Compound; Space group; Case; Theory; Remark; Result
carbon; Fd-3m; pair made of substitutional Al and substitutional Sn, charge 0, spin 1/2, about Cs symmetry, nucleus: C with 4 C at 1.50 to 1.62 Å and 1 Al at 2.11 Å, 2.98 Å from the atom with the most spin, mean of 2 alike; r2SCAN on HSE06 geometries; -; integrated spin magnetization in the atom's Voronoi volume 0.000 electrons
monoclinic ZrO2; P21/c; Sr on Zr's site next to Ta on Zr's site, charge 0, spin 1/2, about C1 symmetry, nucleus: Sr with 7 O at 2.33 to 2.47 Å, part of the defect, 2.38 Å from the atom with the most spin; PBEsol on HSE06 geometries; this charge is never the stable one; integrated spin magnetization in the atom's Voronoi volume 0.018 electrons
monoclinic HfO2; P21/c; Lu on Hf's site next to Y on Hf's site, charge -1, spin 1/2, about C1 symmetry, nucleus: Hf with 7 O at 2.05 to 2.21 Å, 2.1 Å from the atom with the most spin; HSE; this charge is never the stable one; "integrated spin magnetization in the atom's Voronoi volume -0.016 electrons; s-projected spin magnetization within the atom's PAW sphere -0.001 electrons; l = 1 component of the spin population in the atom's PAW sphere -0.001 electrons; d-projected spin magnetization within the atom's PAW sphere -0.017 electrons"
ordered Hf0.5Zr0.5O2; Pc; pair made of an Al dopant on a Zr site and a Ti dopant on a Hf site, polar orthorhombic phase, Hf and Zr in alternate (001) planes, charge -2, spin 1/2, about C1 symmetry, nucleus: Hf with 7 O at 2.02 to 2.31 Å, 3.78 Å from the atom with the most spin; PBEsol on HSE06 geometries; -; integrated spin magnetization in the atom's Voronoi volume 0.004 electrons
4H-silicon carbide; P63mc; Au dopant on a Si site, 4H polytype, charge -2, spin 1/2, on the hexagonal site of Si, about Cs symmetry, nucleus: Au with 4 C at 2.14 to 2.17 Å, part of the defect and with the most spin; r2SCAN on HSE06 geometries; -; integrated spin magnetization in the atom's Voronoi volume 0.239 electrons
α-Al2O3; R-3c; Ga on Al's site next to Hf on Al's site, charge 0, spin 1/2, about C3 symmetry, nucleus: Hf with 6 O at 2.04 to 2.09 Å, part of the defect, 2.67 Å from the atom with the most spin; HSE; this charge is never the stable one; "integrated spin magnetization in the atom's Voronoi volume 0.217 electrons; s-projected spin magnetization within the atom's PAW sphere 0.003 electrons; l = 1 component of the spin population in the atom's PAW sphere 0.003 electrons; d-projected spin magnetization within the atom's PAW sphere 0.197 electrons"
HfSiO4; I41/amd; Ti on Hf's site, charge -1, spin 1/2, about D2d symmetry, nucleus: Ti with 8 O at 2.12 to 2.27 Å, part of the defect and with the most spin; DD-PBE0 on HSE06 geometries; -; integrated spin magnetization in the atom's Voronoi volume 0.924 electrons
silicon; -; pair made of substitutional Bi and a N interstitial, charge +1, spin 1/2, about Cs symmetry, nucleus: Si with 3 Si at 2.34 Å and 1 Bi at 2.71 Å, 6.0 Å from the atom with the most spin; HSE; sensitive to the k-mesh; "integrated spin magnetization in the atom's Voronoi volume 0.174 electrons; s-projected spin magnetization within the atom's PAW sphere 0.009 electrons; l = 1 component of the spin population in the atom's PAW sphere 0.065 electrons"
bixbyite indium(III) oxide; Ia-3; Os dopant on an In site, charge +2, spin 3/2, on the In site with 6 O at a mean 2.18 Å, about S6 symmetry, nucleus: Os with 6 O at 1.97 to 1.98 Å, part of the defect and with the most spin; DD-PBE0 on HSE06 geometries; -; integrated spin magnetization in the atom's Voronoi volume 2.120 electrons
hexagonal lanthana; -; Fe dopant on a La site, charge +1, spin 3, about Cs symmetry, nucleus: La with 7 O at 2.31 to 2.68 Å, 5.97 Å from the atom with the most spin; HSE; -; "integrated spin magnetization in the atom's Voronoi volume 0.012 electrons; s-projected spin magnetization within the atom's PAW sphere 0.001 electrons; l = 1 component of the spin population in the atom's PAW sphere 0.010 electrons; d-projected spin magnetization within the atom's PAW sphere -0.002 electrons; f-projected spin magnetization within the atom's PAW sphere 0.003 electrons"
beta-Ga2O3; C2/m; Fe on Ga's site next to Zn on Ga's site, charge -1, spin 5/2, on the Ga site with 4 O at a mean 1.84 Å and the Ga site with 6 O at a mean 2.00 Å, about C1 symmetry, nucleus: Fe with 6 O at 1.88 to 2.17 Å, part of the defect and with the most spin; DD-PBE0 on HSE06 geometries; -; integrated spin magnetization in the atom's Voronoi volume 4.300 electrons
diamond-cubic Ge; Fd-3m; Pt on Ge's site, at the measured lattice, charge -1, spin 1/2, about Cs symmetry, nucleus: Ge with 4 Ge at 2.44 to 2.45 Å, 4.02 Å from the atom with the most spin, mean of 2 alike; DD-PBE0 on HSE06 geometries; sensitive to the k-mesh; integrated spin magnetization in the atom's Voronoi volume 0.044 electrons
gallium(III) arsenide; -; Ti interstitial, charge +1, spin 3/2, about Td symmetry, nucleus: Ti with 4 Ga at 2.63 Å and 6 As at 2.85 Å, part of the defect and with the most spin; r2SCAN on HSE06 geometries; -; integrated spin magnetization in the atom's Voronoi volume 1.996 electrons
zinc-blende GaP; F-43m; O on P's site next to Si on Ga's site, charge +1, spin 1/2, about Cs symmetry, nucleus: Ga with 3 P at 2.33 to 2.36 Å, with the most spin, mean of 2 alike; DD-PBE0 on HSE06 geometries; this charge is never the stable one; integrated spin magnetization in the atom's Voronoi volume 0.227 electrons
C-type yttria; -; pair made of a N dopant on an O site and an Y vacancy, charge 0, spin 1, on the Y site with 6 O at a mean 2.28 Å, about C1 symmetry, nucleus: O with 4 Y at 2.29 to 2.31 Å, 3.71 Å from the atom with the most spin; r2SCAN on HSE06 geometries; -; integrated spin magnetization in the atom's Voronoi volume 0.005 electrons
zircon-type ZrSiO4; -; pair made of an Al dopant on a Si site and an Al dopant on a Si site, charge -1, spin 1/2, about Cs symmetry, nucleus: O with 1 Al at 1.73 Å and 2 Zr at 2.05 to 2.20 Å, 2.78 Å from the atom with the most spin, mean of 2 alike; r2SCAN on HSE06 geometries; this charge is never the stable one; integrated spin magnetization in the atom's Voronoi volume 0.061 electrons